a-As<sub>2</sub>Se<sub>3</sub>, reaction Se-Se + H2O → Se-OH + H-Se of one molecule with one Se-Se bond, at one typical 2.36 Å bond, attacked Se bonded to 1 Se and 1 As, leaving Se bonded to 1 Se and 1 As at 108° to the bond; PBE0-D3(BJ) on r2SCAN+rVV10 geometries (remark: not checked against measurements; a learned potential made the glass); reactant complex energy with respect to the isolated molecule and the empty glass: -0.35 eV
wurtzite AlN (P63mc), Ge on Al's site next to a vacancy of N, net spin 0 μB at charge 0 and 1 μB at charge -1, in a metastable form at charge 0; HSE06 (remark: one charge is never the lowest (negative U); such values missed their lab check); emission FWHM at 0 K for hole capture in charge state -1: 0.52 eV
amorphous ternary oxide containing indium and gallium in a mole ratio of 1 to 2, O atom (bonded to 3 In; 3.52 Å from the defect) at interstitial H (charge -1; as a hydroxyl; nearest metals Ga at 2.5 Å, In at 2.6 Å, Ga at 2.8 Å, In at 2.9 Å and Ga at 2.9 Å); HSE06 on r2SCAN geometries (remark: such values missed their lab check; a learned potential made the glass; metals trap two of the electrons, and in HSE06 such forms are almost never as stable as charge +1; includes a lasting rearrangement of the glass; the sign means little, as η is near 1); ¹⁷O NMR quadrupolar coupling parameter C_Q: 5.04 MHz
amorphous ternary oxide containing indium and zinc in a mole ratio of 2 to 1, O atom (of a hydroxyl; neighbours In at 2.25 Å (which has 5 O), In at 2.29 Å (6 O), In at 2.32 Å (6 O); H at 0.971 Å; 0.97 Å from the defect) at interstitial H (charge +1; as a hydroxyl; nearest metals Zn at 2.4 Å, In at 2.6 Å, Zn at 2.8 Å, In at 2.9 Å and In at 2.9 Å), 1 eV smearing, energy calibration from the experimental ZnO peak position; r2SCAN with half a core hole (remark: not checked against measurements; a learned potential made the glass); oxygen K-edge photoabsorption cross section at peak 1 of 3: 0.98 Mb; σ<sub>abs</sub> at O K-edge peak 2 of 3: 1.18 Mb; O K-edge absorption cross section at the 3rd of 3 peaks: 0.67 Mb
reaction Al(CH3CH(CH2)CH3)Cl2* → AlCl2* + CH3CH(CH2)CH3* on Al/Cu-terminated η2-CuAl(001) (axes b < c < a); r2SCAN+rVV10//rev-vdW-DF2 (remark: this method puts whole depositions too far uphill); energy change of the surface reaction, each species adsorbed on its own: 0.35 eV
ZrO<sub>2</sub>:(Al,Cl) in the polar Pca2₁ phase, 6.25% cation-site Al and 3.12% anion-site Cl, zero pressure, one Zr<sub>30</sub>Al<sub>2</sub>O<sub>62</sub>Cl<sub>2</sub> SQS; r2SCAN; mean strain-clamped static permittivity, electronic plus ionic: 27.2; static k value along the long a-axis at fixed strain: 20.2; static relative permittivity ε<sub>r</sub> along the b axis at constant strain: 29.2; clamped static relative permittivity along the polar axis c: 32.1
dissociation of adsorbed CFO into adsorbed CF and O on Rh(100); RPBE//rev-vdW-DF2; transition-state energy relative to the adsorbed reactant: 1.09 eV
splitting of surface-bound SiH<sub>3</sub>CH<sub>3</sub> into adsorbed SiH<sub>2</sub>CH<sub>3</sub> and one hydrogen adatom on the silicon-terminated (112) face of tetragonal WSi<sub>2</sub> precovered with 12.9 oxygen atoms per square nanometer, surface cell area 1.24 nm²; RPBE//rev-vdW-DF2 (remark: not checked against measurements; the surface itself rearranges; may include a further rebuilding of the surface); energy change of the surface reaction, each species adsorbed on its own: 0.08 eV
Ru(Me-amd)2(CO)2 adsorbed on Ru/Si-terminated CsCl-type RuSi(110), Me-amd: N,N'-dimethylacetamidinate; detailed balance with unit sticking on r2SCAN+rVV10//rev-vdW-DF2 (remark: the same calculation in rev-vdW-DF2 missed its lab check on binding energies); log10(k<sub>des</sub>/s⁻¹) at 200 °C: 6.7
amorphous In-Zn oxide (In:Zn = 1:2), O atom (bonded to 4 Zn; 3.60 Å from the defect) at interstitial H (charge -1; as a hydroxyl; nearest metals In at 2.4 Å, Zn at 2.5 Å, Zn at 2.5 Å, In at 2.6 Å and Zn at 3.4 Å); HSE06 on r2SCAN geometries (remark: such values missed their lab check; a learned potential made the glass; it may ionize in a larger cell; metals trap two of the electrons, and in HSE06 such forms are almost never as stable as charge +1); ¹⁷O NMR quadrupolar coupling parameter C_Q: 2.77 MHz
amorphous In-Ga-Zn-O (In:Ga:Zn = 5:1:6), O atom (bonded to 3 In at 2.01 to 2.07 Å), melt-quench model no. 5, without defects; LAK on r2SCAN geometries (remark: such values missed their lab check; a learned potential made the glass); ¹⁷O NMR quadrupolar coupling parameter C_Q: 4.68 MHz
Si<sub>0.5</sub>Ge<sub>0.5</sub>(100)-p(2×2) buckled-dimer surface, no adsorbates, etch step (*Ge)2(*SiF)GeF → the surface without it + GeF2(g) (GeF2 leaving, with its neighbour's F; once the site has reacted with 1 F2), 1.22 nm² surface cell; r2SCAN+rVV10 (remark: its k-points omit Γ, so the gap may be too wide; one random arrangement of the alloy); vacuum-referenced highest occupied eigenvalue of the slab prior to the step: -5.73 eV; lowest unoccupied level of the slab relative to the vacuum level before reaction: -5.07 eV
Ga1 In1 O4 Zn1 (R3m), Si<sub>In</sub> center, ordered host, 1×10²⁰ defects per cm³ in charge state +1, excluding free-carrier scattering; r2SCAN + T-matrix and Boltzmann transport (remark: this method missed its lab check on dopants that give free carriers; the defect's scattering is probably a little low; the real, disordered material conducts heat much less well); κ<sub>L</sub> ∥ c at 300 K: 15.9 W m-1 K-1
beta-Si<sub>3</sub>N<sub>4</sub>, Hf<sub>Si</sub>–Si<sub>N</sub> pair, charge -2, spin 1/2, on the N site with 3 Si at a mean 1.74 Å, about C1 symmetry, nucleus: N with 3 Si at 1.70 to 1.81 Å, 4.16 Å from the atom with the most spin; PBEsol on HSE06 geometries; isotropic part of the nitrogen-14 hyperfine tensor: 16.7 MHz; nitrogen-14 anisotropic hyperfine parameter (A∥ − a)/2: 1.84 MHz; e²Qq/h (¹⁴N): -2.07 MHz; atomic spin population (Voronoi partitioning): 0.048 electrons
the reaction Zn(C2H5)2* → Zn(C2H5)* + C2H5* on Ir(111) precovered with 3.1 acac per nm², 1.61 nm² cell, acac: acetylacetonate; rev-vdW-DF2 (remark: this method missed its lab check on clean surfaces' barriers; the layer has a lower arrangement that the search missed; the layer rearranges into a higher form than its reference, and a lower one may exist; the search may have missed a lower arrangement of the layer; getting through the layer probably has a higher barrier); saddle-point energy with respect to the gaseous reactant: 0.05 eV
cubic diamond (C), Al<sub>C</sub>–V<sub>C</sub> pair, charge -1, spin 1, about D3d symmetry, nucleus: C with 3 C at 1.51 to 1.52 Å and 1 Al at 2.02 Å, with the most spin, mean of 6 alike; HSE06; ¹³C hyperfine tensor eigenvalue with the smallest absolute value: 33.4 MHz; intermediate-magnitude principal value of the ¹³C hyperfine tensor: 33.6 MHz; largest-magnitude principal component of the carbon-13 HFC tensor: 74.7 MHz; core contribution to A<sub>iso</sub>(¹³C): -15.4 MHz